{"compound": "α-Al2O3", "space_group": "R-3c", "system": "C on Al's site next to C on O's site, charge -3", "method": "r2SCAN meta-GGA", "net Bader charge of one aluminum atom located 3.4 Å from the centre of the defect [e]": 2.51}
{"compound": "47° asymmetrical (-3 7 -6)//(-3 1 -6) boundary in C11b-structured MoSi₂", "method": "r2SCAN meta-GGA", "remark": "a lower structure may exist", "area-normalized excess volume [angstrom]": 0.38, "nearest-neighbor Si-Si distance (shortest) [angstrom]": 2.32, "minimum Si-Mo internuclear distance [angstrom]": 2.41, "nearest-neighbor Mo-Mo distance (shortest) [angstrom]": 3.01}
{"compound": "reaction Bi(NH₂)₂(g) + e⁻ → Bi(NH₂)(g) + NH₂⁺(g) + 2e⁻", "method": "ωB97M-V//ωB97X-D3(BJ)", "remark": "not checked against measurements", "0 K thermochemical limit for the reaction [eV]": 13.09}
{"compound": "the gas-phase dissociation CuCl(PH3) → CuCl + PH3", "method": "B2GP-PLYP-D3(BJ)//ωB97X-D3(BJ)", "remark": "not checked against measurements", "bond dissociation energy at 0 K [eV]": 1.87}
{"compound": "clean Mo(110) surface", "system": "HCOOH adsorbed, 1.12 nm² cell", "method": "transition-state theory on rev-vdW-DF2//r2SCAN+rVV10", "remark": "this method missed its lab check on desorption", "Arrhenius E_des for intact molecular desorption at 250 °C [eV]": 1.64, "log10[k_des,mol (s⁻¹)] at 150 °C": -1.5, "log10[k_des,mol (s⁻¹)] at 250 °C": 2.3, "log10[k_des,mol (s⁻¹)] at 350 °C": 4.8, "log10[k_des,mol (s⁻¹)] at 450 °C": 6.6}
{"compound": "Cu₂O", "space_group": "Pn-3m", "system": "As replacing O", "method": "HSE06 hybrid DFT", "remark": "not checked against measurements", "most positive stable charge [e]": 1, "lowest thermodynamically stable charge state [e]": -1}
{"compound": "Al", "space_group": "Fm-3m", "system": "free-standing 0.8 nm thick (100) film, 4 atomic layers, 300 K, current along [001]", "method": "RPBE on rescaled r2SCAN geometries", "remark": "not checked against measurements", "ballistic conductance per unit width at E − EF = -0.2 eV [G₀/nm]": 15.3, "ballistic conductance per unit width at E − EF = -0.1 eV [G₀/nm]": 15.9, "ballistic conductance per unit width at E − EF = +0.1 eV [G₀/nm]": 16.6, "ballistic conductance per unit width at E − EF = +0.2 eV [G₀/nm]": 16.7}
{"compound": "a-InGaZnO₄ (low density, 5.53 g/cc)", "system": "O atom (bonded to 1 In, 1 Ga and 1 Zn; 2.76 Å from the defect) at interstitial H (charge -1; as H on metal; nearest metals Zn at 1.6 Å, Zn at 1.7 Å, In at 2.3 Å, Ga at 3.3 Å and Zn at 3.5 Å)", "method": "r2SCAN meta-GGA", "remark": "such values missed their lab check; a learned potential made the glass; usually not the lowest form at this charge", "C_Q (e²qQ/h) of ¹⁷O [MHz]": 5.79, "EFG asymmetry parameter η": 0.57}
{"compound": "gas-phase reaction Si(SiCl3)(NMe2)3 → Si(NMe2)3 + SiCl3", "method": "r2SCAN-D4//PBE0-D3(BJ)", "bond dissociation enthalpy at 298 K [kJ/mol]": 318.6}
{"compound": "dehydrated amorphous SiO₂ surface exposing strained silicon atoms and bearing 1.4 free OH groups per square nanometer", "system": "Si atom (in C4H12NSi; bonded to 2 H and N, and to O of the surface) of reacted SiH2(NEt2)2 (split into C4H12NSi (on O) and C4H10N (on Si)), coverage 0.69 per nm²", "method": "PBEsol ΔSCF on r2SCAN+rVV10 geometries", "remark": "its lab check passed, but had no case like this; one small patch, and a learned potential made the glass; the surface is metastable, as it has a lower form; other products may be lower", "Si 2p3/2 core-electron binding energy (CEBE) from the adsorbate-free substrate's vacuum level on a scale anchored to one measured line [eV]": 107.11, "Si 2p3/2 CLS relative to the substrate component [eV]": -1.46}
{"compound": "the reaction Ru(PhEt)(chd)* + O* → Ru(cyclo[C(CHCH3)CHCHCHCHCH])(chd)* + OH* on Ru(0001)", "system": "PhEt: ethylbenzene, chd: 1,3-cyclohexadiene", "method": "RPBE//rev-vdW-DF2", "remark": "this method puts whole depositions too far uphill", "ΔE_rxn (species adsorbed separately) [eV]": -0.70}
{"compound": "Mo-for-W substitution in a suspended 2H Janus WSSe monolayer", "method": "rev-vdW-DF2", "equilibrium charge state at midgap [e]": 0.00}